Formula & Symmetry & Functional & Result \\
\hline
NaTl$_{3}$Os$_{2}$O$_{9}$ & Cmcm & r2SCAN meta-GGA & highest spin moment in any atom-centred sphere 0.34 μ_B; ΔE (lowest non-altermagnetic order minus lowest altermagnetic order) -93 meV per magnetic atom \\
ZrVF$_{6}$ & Fm$\bar{3}$m & r²SCAN+U & highest spin moment in any atom-centred sphere 2.26 μ_B \\
MnRhPt$_{2}$ & P4/mmm & r2SCAN meta-GGA & highest spin moment in any atom-centred sphere 4.00 μ_B \\
CuMg$_{2}$F$_{6}$ & P4$_{2}$/mnm & r²SCAN+U & highest spin moment in any atom-centred sphere 0.84 μ_B; ΔE (lowest non-altermagnetic order minus lowest altermagnetic order) -1.2 meV per magnetic atom \\
MoMnGe & I4/mmm & r2SCAN meta-GGA & highest spin moment in any atom-centred sphere 3.11 μ_B; ΔE (lowest non-altermagnetic order minus lowest altermagnetic order) -16 meV per magnetic atom \\
W$_{2}$CoPt & I4/mmm & r2SCAN meta-GGA & highest spin moment in any atom-centred sphere 1.26 μ_B \\
Cm2Zr2O7 & Fd-3m & r2SCAN meta-GGA & highest spin moment in any atom-centred sphere 6.37 μ_B; average spin splitting within 1 eV below the valence band maximum 0.067 eV; average spin splitting in the lowest 1 eV of unoccupied states 0.032 eV; ΔE (lowest non-altermagnetic order minus lowest altermagnetic order) -0.2 meV per magnetic atom \\
IrVO5 & C2/c & r2SCAN meta-GGA & highest spin moment in any atom-centred sphere 0.29 μ_B; average spin splitting within 1 eV below the valence band maximum 0.030 eV; average spin splitting in the lowest 1 eV of unoccupied states 0.016 eV; largest transport spin polarization 25 % \\
CrP$_{3}$O$_{9}$ & P2$_{1}$/c & r²SCAN+U & highest spin moment in any atom-centred sphere 2.43 μ_B; average spin splitting within 1 eV below the valence band maximum 0.000 eV; average spin splitting in the lowest 1 eV of unoccupied states 0.00 eV; ΔE (lowest non-altermagnetic order minus lowest altermagnetic order) 0.1 meV per magnetic atom \\
Y$_{3}$Fe$_{2}$Si$_{3}$ & Cmcm & r2SCAN meta-GGA & highest spin moment in any atom-centred sphere 2.36 μ_B; ΔE (lowest non-altermagnetic order minus lowest altermagnetic order) -55 meV per magnetic atom \\
Cs3Ba2NpSe6 & C2/m & r²SCAN+rVV10 & highest spin moment in any atom-centred sphere 2.67 μ_B \\
AgMnOSe & P4/nmm & r2SCAN meta-GGA & highest spin moment in any atom-centred sphere 3.69 μ_B \\
Li$_{2}$Ag(CO$_{3}$)$_{2}$ & P$\bar{1}$ & r2SCAN meta-GGA & highest spin moment in any atom-centred sphere 0.47 μ_B \\
Nb$_{2}$MnIr$_{5}$ & Amm2 & r2SCAN meta-GGA & highest spin moment in any atom-centred sphere 3.47 μ_B \\
Bi$_{2}$NiZrO$_{6}$ & P2$_{1}$/c & r²SCAN+U & highest spin moment in any atom-centred sphere 1.72 μ_B; ΔE (lowest non-altermagnetic order minus lowest altermagnetic order) -2.6 meV per magnetic atom \\
RbAuPaTe$_{3}$ & Cmcm & r²SCAN+rVV10 & highest spin moment in any atom-centred sphere 1.08 μ_B; ΔE (lowest non-altermagnetic order minus lowest altermagnetic order) -3.3 meV per magnetic atom \\
Cs$_{2}$PaI$_{4}$Br$_{2}$ & C2/m & r²SCAN+rVV10 & highest spin moment in any atom-centred sphere 0.98 μ_B \\
Fe$_{2}$ScF$_{9}$ & P$\bar{3}$m1 & r²SCAN+U & highest spin moment in any atom-centred sphere 4.10 μ_B \\
MnAu$_{6}$Sn & P4/mmm & r2SCAN meta-GGA & highest spin moment in any atom-centred sphere 4.37 μ_B \\
MgMn$_{3}$Pd$_{12}$ & P4/mmm & r2SCAN meta-GGA & highest spin moment in any atom-centred sphere 4.19 μ_B \\
Fe(NH$_{3}$)$_{2}$PO$_{4}$ & P2$_{1}$/c & r²SCAN+U & highest spin moment in any atom-centred sphere 4.03 μ_B; ΔE (lowest non-altermagnetic order minus lowest altermagnetic order) -7.2 meV per magnetic atom \\
FeIrAl$_{2}$ & P4/mmm & r2SCAN meta-GGA & highest spin moment in any atom-centred sphere 2.13 μ_B \\
EuMg$_{2}$Sb$_{2}$ & P$\bar{3}$m1 & r²SCAN+rVV10 & highest spin moment in any atom-centred sphere 6.92 μ_B \\
Bi$_{2}$MgFeO$_{6}$ & R3 & r²SCAN+U & highest spin moment in any atom-centred sphere 3.93 μ_B \\